When B₆Pr₂Re₃ (space group C2/c) is calculated with r2SCAN, the real part of the dielectric function at 633 nm is 8.7 and the imaginary relative permittivity (2nk) at 633 nm is 21.